{"compound": "rock-salt PbSe", "space_group": "Fm-3m", "system": "interstitial W", "method": "r2SCAN+rVV10", "minimum W–Se interatomic distance in charge state +4 [Å]": 2.45, "minimum W–Se interatomic distance in charge state +3 [Å]": 2.44}